First-principles data

| compound | space group | system | method | density of states within about 0.4 eV of the Fermi level [states/eV per atom] | spin polarisation near the Fermi level [%] | largest spin moment on one atom [μB] | energy relative to the unstrained cell [meV/atom] | mean in-plane stress, positive in tension [GPa] |
|---|---|---|---|---|---|---|---|---|
| NiCo2B | Pnma | +0.75% biaxial strain in the (001) plane | GGA-PBEsol | 1.024 | -52.38 | 1.137 | 1.055 | 2.564 |